First-principles data

| Crystal | Case | Method | Remark | Result |
|---|---|---|---|---|
| aluminium nitride | C_N-C_N complex, charge +3, spin 1/2, about Cs symmetry, nucleus: Al with 3 N at 1.85 to 1.86 Å and 2 C at 2.05 to 2.30 Å, 2.05 Å from the atom with the most spin | DD-PBE0 on HSE06 geometries | the isotropic part lacks core polarization | isotropic ²⁷Al HFCC 95.5 MHz; ²⁷Al anisotropic hyperfine constant b (A∥ = a + 2b) 9.10 MHz |
| adsorbed HCOO on the rhodium (111) surface already bearing 1.9 methylcyclopentadienyl groups per square nanometer | 1.57 nm² surface supercell | rev-vdW-DF2 | this method missed its lab check on clean surfaces; the clean surface's cell may differ in width | change in adsorption energy relative to the clean surface (positive = weaker binding) -0.10 eV |
| gas-phase conversion of Ir(acac)(cod) to IrH(SiHCl2)(acac)(cod) via oxidative addition of SiH2Cl2 | acac: acetylacetonate, cod: 1,5-cyclooctadiene | ωB97M-V//ωB97X-D3(BJ) | - | Eckart tunneling correction factor for the highest transition state at 100 °C 1; Eckart tunneling correction factor for the highest transition state at 200 °C 1; Eckart tunneling correction factor for the highest transition state at 300 °C 1; Eckart tunneling correction factor for the highest transition state at 400 °C 1 |
| Si-H bond cleavage in SiH2(GeH3)-H (SiGe cluster model) by aqueous NH2O⁻ | associative pathway, 3 additional explicit waters, etchant concentration 1 mol/L | r²SCAN-D4/SMD//B3LYP-D4 | this method missed its lab check | largest free energy barrier at 25 °C measured from the reactants or any preceding minimum 60.7 kJ mol⁻¹; log10 k (Eyring, per bond, k in s⁻¹, 25 °C, 1 M etchant) 2.2 |